Calculated properties

With r2SCAN, we obtain for the (11-20) facet of MgYAu2Zn2 (space group P-3m1) (slab thickness = 8.9 Å) a work function of 4.19 eV.
With LDA, we obtain for chlorine substituting for tellurium in ordered MoSe1.5Te0.5 (space group P-6m2) (1-in-6 replacement) (remark: doubtful: it includes the strain energy of another functional's geometry) a substitution energy E_sub of -0.54 eV.